Simulation summary

Formula	Symmetry	Functional	Result	measured
MgPdF6	R-3	hybrid DFT (HSE06)	computed least direct gap 4.22 eV	-
monoclinic As2TeSe2	P21/m	hybrid DFT (HSE06)	computed least direct gap 0.38 eV; computed band gap with spin-orbit coupling 0.29 eV	As2TeSe2 (amorphous): optical gap = 1.01 eV (optical absorption edge)